Computed values

HSE06 gives the (11$\bar{2}$0) face of AuRbCsCl (R3m, rhombohedral) (7.2 Å thick film) an ionization potential of 4.7 eV. SCAN+rVV10 predicts that the (11$\bar{2}$0) face of Al$_3$Ag$_4$ (R3m, rhombohedral) (5.8 Å thick film) has a work function of 4.3 eV. r2SCAN+rVV10 predicts that B substituting for C (site 3 of 3) in KHgC3N3S3 (P21/m) (1 in 12) has a computed widest gap near the Fermi level of 1.601 eV and a computed gap between filled and empty levels of 0.515 eV. r²SCAN predicts that the (1 0 0) face of Al$_2$Ni$_2$Sc (P4/nmm, tetragonal) (5.7 Å thick film) has a work function of 4.2 eV. OFR2 gives Ti$_2$FeLiO$_6$ (R3, rhombohedral) (remark: not the ground state) a largest spin moment on one atom of 3.961 μB. PET-OMat-S+D3(BJ) (machine-learned potential) predicts that a Hf atom occupying an Y lattice site in double perovskite YBa$_2$SbO$_6$ (1 of 4 replaced) has a substitution energy of -0.1 eV. HSE06 gives the (1 0 0) face of Lu$_2$MgGe$_2$ (P4/mbm, tetragonal) (10.6 Å thick film) a density of states within about 0.2 eV of the Fermi level of 0.260 states/eV per atom. PET-OMat-S (machine-learned potential) predicts that Al$_2$Co$_3$W (P4/mmm, tetragonal) has a lowest optical phonon at the zone centre (negative if imaginary) of 122.5 cm⁻¹.